Computed values

Calculations on amorphous Fe–Zr–Si–P (82 at.% Fe, 5 at.% Zr, 8 at.% Si and 5 at.% P) with r2SCAN (remark: a learned potential made the glass) yield a material density of 7.204 g/cm³, a mean number of nearest neighbours of 12.5, an avg. bond length of 2.613 angstrom and a formation energy E_f of -0.0522 eV per atom.
Calculations on amorphous In42Zn25Sn20Zr13 oxide with r2SCAN with HSE06's shift (remark: a learned potential made the glass) yield a refractive index (633 nm) of 2.078.
With r2SCAN+rVV10, we obtain for amorphous Si-Y-O-N (cation ratio Si:Y = 61:39, N/(N+O) = 0.2) (remark: a learned potential made the glass) a material density of 3.703 g/cm³, an E of 103 GPa, an average number of nearest neighbors per cation of 4.90, an avg. bond length of 1.998 angstrom and a formation energy E_f of -2.90 eV per atom.
With r2SCAN+rVV10, we obtain for amorphous HfLaZrOx (Hf:La:Zr = 48:47:5) (remark: a learned potential made the glass) a material density of 7.650 g/cm³, an E of 103 GPa, an average number of nearest neighbors per cation of 6.64, an avg. bond length of 2.303 angstrom and a formation energy E_f of -3.76 eV per atom.
Calculations on amorphous Hf-O-N (N/(N+O) = 0.45) with r2SCAN with HSE06's shift (remark: a learned potential made the glass) yield a calculated Tauc-plot optical bandgap of 3.21 eV and a refractive index (633 nm) of 2.419.
With HSE06, we obtain for amorphous AlSiOx (Al:Si = 51:49) (remark: a learned potential made the glass) a calculated band gap (tail states included) of 5.70 eV.
With r2SCAN+rVV10, we obtain for amorphous Sn57In22Zn11Ga10 oxide (remark: a learned potential made the glass) a material density of 6.548 g/cm³, an E of 128 GPa, an average number of nearest neighbors per cation of 5.66, an avg. bond length of 2.076 angstrom and a formation energy E_f of -1.77 eV per atom.
Calculations on amorphous Ge–Sb–Te (10 at.% Ge, 14 at.% Sb and 76 at.% Te) with HSE06 (remark: a learned potential made the glass) yield a calculated E_g excluding tail states of 1.12 eV.
Calculations on amorphous (Hf0.93Zr0.07)O2 with r2SCAN+rVV10 (remark: a learned potential made the glass) yield a material density of 9.265 g/cm³, an E of 149 GPa, an average number of nearest neighbors per cation of 6.54, an avg. bond length of 2.111 angstrom and a formation energy E_f of -3.72 eV per atom.
Calculations on amorphous Co–Mo–B (63 at.% Co, 15 at.% Mo and 22 at.% B) with r2SCAN (remark: a learned potential made the glass) yield a material density of 8.643 g/cm³, a mean number of nearest neighbours of 12.0, an avg. bond length of 2.449 angstrom and a formation energy E_f of 0.0541 eV per atom.
With r2SCAN, we obtain for amorphous Zr-Mg-Sr-O-N (cation ratio Zr:Mg:Sr = 80:12:8, N/(N+O) = 0.06) (remark: a learned potential made the glass) a low-frequency dielectric constant of 22.8.
With r2SCAN, we obtain for amorphous Fe66B20Ta14 (remark: a learned potential made the glass) a material density of 9.377 g/cm³, a mean number of nearest neighbours of 12.1, an avg. bond length of 2.523 angstrom and a formation energy E_f of 0.0116 eV per atom.
With r2SCAN+rVV10, we obtain for amorphous InSiGeOx (In:Si:Ge = 51:27:22) (remark: a learned potential made the glass) a material density of 5.080 g/cm³, an E of 87.7 GPa, an average number of nearest neighbors per cation of 4.90, an avg. bond length of 1.967 angstrom and a formation energy E_f of -2.12 eV per atom.
Calculations on amorphous Zr-Si-Al-O-N (cation ratio Zr:Si:Al = 70:20:10, N/(N+O) = 0.1) with r2SCAN with HSE06's shift (remark: a learned potential made the glass) yield a calculated Tauc-plot optical bandgap of 4.10 eV and a refractive index (633 nm) of 2.094.
Calculations on amorphous Sn–Ge–Sb–Te (12 at.% Sn, 30 at.% Ge, 19 at.% Sb and 39 at.% Te) with r2SCAN+rVV10 (remark: a learned potential made the glass) yield a material density of 5.798 g/cm³, an E of 31.6 GPa, a mean number of nearest neighbours of 3.11, an avg. bond length of 2.787 angstrom and a formation energy E_f of 0.0294 eV per atom.
Calculations on amorphous Fe–Co–Si–B (66 at.% Fe, 16 at.% Co, 6 at.% Si and 12 at.% B) with r2SCAN (remark: a learned potential made the glass) yield a material density of 7.450 g/cm³, a mean number of nearest neighbours of 12.4, an avg. bond length of 2.504 angstrom and a formation energy E_f of 0.00195 eV per atom.